{"formula": "4H-Si", "sg": "P63/mmc", "xc": "r²SCAN, quasi-harmonic to first order", "r²SCAN linear thermal expansion coefficient αc at room temperature [ppm/K]": 2.9, "experiment": "Si (phase not stated): linear thermal expansion coefficient = 2.6 10⁻⁶/K (thermally oxidized Si substrate)"}